PET-MAD-S 1.6+D3(BJ) (machine-learned potential) predicts that HfZrCl4Br4 (P2) has a formation energy from the elements of -2.0 eV/atom. PBEsol gives hexagonal PdNi5(11-20) (No. 187) (6.3 Å slab) an electron work function of 4.7 eV. PET-OMat-S (machine-learned potential) gives trigonal Co3PtNi2 (No. 156) an elastic constant C44 of 84.10 GPa, a ν (Hill average) of 0.275, a longitudinal wave speed c_L in a polycrystal of 5.365 km s⁻¹, a transverse wave speed c_T in a polycrystalline solid of 2.987 km s⁻¹ and a θ_D from elastic constants of 433.7 K. r2SCAN+rVV10+SOC predicts that monoclinic PtNb2Se6 (No. 12) (remark: doubtful: it includes the strain energy of another functional's geometry) has a formation energy from the elements of -0.8 eV/atom. r2SCAN gives a neutral Nb-on-Sc antisite defect in tetragonal ScNbSi (No. 129) (supercell size: 24 atoms) an average outward breathing displacement of the defect's nearest neighbours of -0.056 angstrom and a maximum change in position of a host atom of 0.066 angstrom. PET-OMat-S (machine-learned potential) predicts that Ru2Co8In5Ga (I4/mmm) has a cell volume per atom of 14 A^3/atom. HSE06 predicts that tetragonal WMoAl2 (No. 99) has a N(E) within ~0.4 eV of E_F of 0.366 states/eV per atom. r2SCAN predicts that hexagonal MgTi4InN2(11-20) (No. 187) (4.6 Å slab) has a surface energy γ of 1.9 J/m².